* ordered Ge₀.₂₅Si₀.₇₅ (space group P4̄m2), Pt substitutional on Si, ordered alloy, Wyckoff 1c, site NN: 4 Si, d_avg = 2.36 Å: r²SCAN (remark: may be far off, from a poor partition) Q_Bader(Pt), q = +2 -1.64 e, Q_Bader(Pt), q = +1 -1.75 e, Q_Bader(Pt), q = 0 -1.87 e, Q_Bader(Pt), q = -1 -1.97 e
* AlF₃ adsorbed on the Ir(111) surface: detailed balance with unit sticking on RPBE//rev-vdW-DF2 (remark: the same calculation in rev-vdW-DF2 missed its lab check on binding energies) log10(k_des/s⁻¹) at 200 °C 12.0, log10(k_des/s⁻¹) at 300 °C 12.7, log10(k_des/s⁻¹) at 400 °C 13.2
* F in place of one N atom in the top plane of the TiN(100) surface, F relaxes off the site: BEEF-vdW on rescaled rev-vdW-DF2 geometries (remark: the same calculation in rev-vdW-DF2 missed its lab check on pure metals) substitution energy (F taken from gaseous HF minus ½ H2, N returned to gaseous NH3 minus 3/2 H2) 0.12 eV, segregation energy E_seg with respect to the same type of site at a depth of 4.3 Å (negative if this site is favoured) -1.33 eV
* LiF(100), reaction Li* + F* + NH3(g) → Li vacancy + LiF(NH3)(g) at a top Li atom (originally bonded to 5 F), 1.18 nm² cell: ωB97M-V//r²SCAN+rVV10 (remark: not checked against measurements) energy change of the overall reaction per etched atom 3.20 eV